Computed values

| Compound | System | Method | Remark | Distance from the attacked Si to the leaving F [Å] | Distance from the attacked Si to the molecule's Cl [Å] | Distance from the molecule's Cl to the transferred H [Å] | Distance from the leaving F to the transferred H [Å] |
|---|---|---|---|---|---|---|---|
| fluorosilicate glass (SiOF) with 7% F (modelled as Si36F8O68) | reaction Si-F + HCl → Si-Cl + HF of one molecule with one Si-F bond, at one 1.57 Å bond picked as typical, with the attacked Si bonded to 1 F and 3 O, and the leaving F to 1 Si, with the molecule beside it, before it reacts | r2SCAN+rVV10 | the glass is a bond-switching model | 1.58 | 5.04 | 1.28 | 2.33 |